Calculated properties

| Crystal | System | Theory | Remark | Ti 2p BE shift vs. the same atom without the defect [eV] |
|---|---|---|---|---|
| TiN(001)–amorphous HfO2–TiN(001) junction | Ti atom (bonded to 5 N at 2.03 to 2.12 Å; 2.2 Å from the defect's centre; 2.1 Å into the electrode from the electrode's other outer plane) at an N vacancy (4.2 Å into the electrode from the electrode's outer plane) in a stack | LAK ΔSCF on r²SCAN geometries | atoms' shifts narrowly missed their lab check; one small model of the interface; the stack has a lower, rebuilt form | -0.25 |